Computed values

Within LDA on r2SCAN+rVV10 geometries, an M-phase (P21/c) HfO₂ (001) film with 6 layers of metal ions and vacuum on both sides (2 × 1 lateral supercell, no passivation, Al_Hf ×1 and F_O ×1 per 53 Å² cell, dopants in the mid-slab layers) (remark: not checked against measurements) is found to have a solution energy (taking up corundum and HF and giving off monoclinic HfO2 and H2O) of 0.305 eV per Al and a magnitude of the change on doping in the vacuum-level step of 0.01 eV.